DFT results

monoclinic AsBaGaNaSbSr<sub>2</sub>Te<sub>2</sub> in P2<sub>1</sub>/c, #14 by r2SCAN+rVV10 → mean atomic volume 33.1 Å^3/atom
Hg2Pt2O7 in Fd-3m by SCAN → ΔE<sub>f</sub> -0.56 eV atom⁻¹
rhombohedral BaO<sub>2</sub>Tl<sub>2</sub> in R-3m, #166 by rev-vdW-DF2 → net magnetic moment μ 0.00 μB per atom
tetragonal Al<sub>2</sub>BGa<sub>3</sub>La<sub>6</sub>O<sub>24</sub>Sc<sub>4</sub> in I-42d, #122 by HSE06 → calculated direct band gap 4.68 eV, calculated electronic band gap E<sub>g</sub> with SOC included 4.68 eV, crystal density 5.43 g/cc, signed distance to the hull of all other phases (positive above) 48 meV atom⁻¹
orthorhombic Ge<sub>3</sub>O<sub>8</sub>Zn<sub>2</sub> in Pmn2<sub>1</sub>, #31, (100) slab by r²SCAN → surface formation energy 1.22 J m⁻²
Ta3Ir2PtAl2Sb in I-4m2 by HSE06 → calculated bandgap 0.80 eV
tetragonal Cs<sub>3</sub>KLi<sub>2</sub>O<sub>8</sub>P<sub>2</sub> in P-4, #81 by r²SCAN → ΔE<sub>f</sub> -2.42 eV atom⁻¹
rhombohedral Ga<sub>2</sub>Ge<sub>2</sub>N<sub>2</sub>NaTh<sub>2</sub> in R-3m, #166 by r2SCAN+rVV10 → rigidity modulus 44 GPa, Young's modulus E 106 GPa